First-principles data

the [Ni(C5H7O2)(H2O)4]⁺ cation in water (octahedral, triplet, ligand bound by 2 carbonyl O; ligand, in any protonation state: acetylacetonate) was studied in B3LYP-D4/C-PCM with no outer waters, where its bond length from Ni to the ligand's carbonyl O equals 1.997 Å, its shortest nickel–water bond length equals 2.113 Å and its Ni–H2O bond length (max) equals 2.123 Å.